Calculated properties

Compound	Symmetry	System	Method	Remark	Result
TaS3	C2/m	neutral S vacancy, site 4i at 0.45 0 0.59, S-rich	r²SCAN+rVV10	-	energy of formation 0.8 eV
Ba2GeTe2Se2	P21/m, #11	substitutional La impurity at the Ba site (La_Ba), Wyckoff site 2e at 0.22, 0.25, 0.05, growth conditions giving the lowest defect formation energy	r²SCAN+rVV10 with HSE06 band edges	-	E_form (EF at midgap) 0.40 eV
RbYO2	R-3m	Y on Rb's site	r²SCAN with HSE06 band edges	further charges may be stable	E(+/2+) - E_VBM 4.24 eV; E_CBM - E(+/2+) 0.92 eV
TiSn2O4	P42/mbc, #135	substitutional Cl impurity at the O site (Cl_O), Wyck. 8h, x/a = 0.1, y/b = 0.62, z/c = 0	r²SCAN with HSE06 band edges	-	number of unpaired electrons (q = +1) 0.00; number of unpaired electrons (q = 0) 1
(0001)-oriented WMo3S8 surface	P-6m2, #187	top layer S, then Mo, S, S and W, from the bulk band edges	HSE06	-	conduction band minimum below the vacuum level 4.2 eV
2H-molybdenum disulfide	-	W at an interstitial site (W_i)	r²SCAN+rVV10 with HSE06 band edges	further charges may be stable	E(2+/3+) - E_VBM 0.34 eV; E_CBM - E(2+/3+) 1.14 eV; E(+/2+) - E_VBM 0.67 eV; E_CBM - E(+/2+) 0.81 eV; E(-/+) - E_VBM 1.05 eV; E_CBM - E(-/+) 0.43 eV
monoclinic hafnium oxide	-	Sc–In defect pair (Sc_Hf–In_Hf)	r²SCAN	-	binding energy of the complex for In_Hf (q = 0) + Sc_Hf (q = -1) ⇌ (In_Hf-Sc_Hf) (q = -1) (positive means attraction) 0.02 eV; binding energy of the complex for In_Hf (q = -1) + Sc_Hf (q = -1) ⇌ (In_Hf-Sc_Hf) (q = -2) (positive means attraction) -0.17 eV
Chevrel phase CaMo6S8	-	neutral Ca vacancy defect (Vac_Ca), Ca-rich conditions	r²SCAN	-	energy of formation 4.8 eV
wurtzite zinc oxide	P63mc, #186	Ga–Cu defect pair (Ga_Zn–Cu_Zn)	r²SCAN	-	relative energy of the most stable configuration found at 4.56 Å separation (q = 0, closest pair set to zero) 0.20 eV
C4H12AgNSe5	Cc, #9	Ag vacancy diffusion, ion charge: 1, path: the easiest	r²SCAN+rVV10 on a learned potential's paths	-	diffusion energy barrier 0.33 eV
AgBi2InS5	Cmc21	In on Bi's site, site 4a at 0 0.35 0.28	r²SCAN with HSE06 band edges	further charges may be stable	luminescence band width at 300 K for capture of a hole by the defect with charge -1 0.38 eV
V2.25Mo0.75Si	Pm-3n, #223	randomly mixed alloy	r²SCAN	-	average volume per atom 13 A^3/atom
CdAlSbTe	R3m, #160	Cd vacancy defect (Vac_Cd)	r²SCAN+rVV10 with HSE06 band edges	further charges may be stable	E(2-/-) - E_VBM 0.80 eV; E_CBM - E(2-/-) 0.98 eV
HfV2O7 (hafnium pyrovanadate)	Pa-3, #205	substitutional F impurity at the O site (F_O), position 24d, fractional coordinates 0.06, 0.7, 0.41, growth limit with the lowest E_form for this defect	r²SCAN with HSE06 band edges	further charges may be stable	defect formation energy of the +1 charge state for EF at the valence band edge -2.36 eV; defect formation energy of the 0 charge state for EF at the valence band edge 0.81 eV; defect formation energy of the -1 charge state for EF at the valence band edge 5.88 eV
Bi2O2Te0.375Se0.625	I4/mmm, #139	randomly mixed alloy	HSE06	-	calculated band gap 0.8 eV
(010)-oriented NiRu3Al4 surface	Pmmm, #47	top layer NiRuAl2, then Ru2Al2	r²SCAN	-	work function Φ 4.8 eV